First-principles data

HSE06 hybrid DFT predicts that CuNiO2 in C2/m (+1% biaxial strain in the (001) plane, other dimensions held) (remark: doubtful) has a calculated electronic band gap of 2.4 eV. When CuNiO2 (phase not stated) is measured, the band gap is 2.4 eV (sol-gel film on p-Si).
HSE06 hybrid DFT predicts that tetragonal GaAsO4 in I-4, #82 has a calculated electronic band gap of 5.7 eV.
M06-SX predicts that YPb2BiO6 in C2/m (on the lattice of YPb2SbO6) has a calculated electronic band gap of 3.3 eV.
HSE06 hybrid DFT gives hexagonal CaCdOTe in P6_3mc, #186 a calculated electronic band gap of 1.4 eV.
HSE06 hybrid DFT predicts that tetragonal CeSnO4 in P4/mmm, #123 (1 + 1 superlattice) has a calculated electronic band gap of 2.1 eV.
HSE12s gives TaN2F4 in P-1 (+1.5% uniaxial strain along [001]) a calculated electronic band gap of 0.0 eV.
GW (G₀W₀@r2SCAN) gives hexagonal SrO in P6_3/mmc, #194 (started as P63/mmc) a calculated electronic band gap of 4.2 eV. When SrO (phase not stated) is measured, the band gap is 5.7 eV (indirect, approximate).
r2SCAN meta-GGA predicts that CaMgLuWO6 in Cm has a calculated electronic band gap of 0.0 eV.